DFT results

Q: What does LAK on r2SCAN geometries give for an O atom (bonded to 2 In and 1 Ga; 3.14 Å from the defect) at an O vacancy holding one H (charge +1; as H on metal; the missing O was bonded to 1 In, 1 Ga and 1 Zn; nearest metals Zn at 2.0 Å, Ga at 2.0 Å, In at 2.5 Å, Ga at 2.7 Å and Ga at 3.1 Å) in am-InGaZnO<sub>4</sub> (remark: such values missed their lab check; a learned potential made the glass)?
A: The ¹⁷O quadrupolar coupling constant C_Q is 5.23 MHz.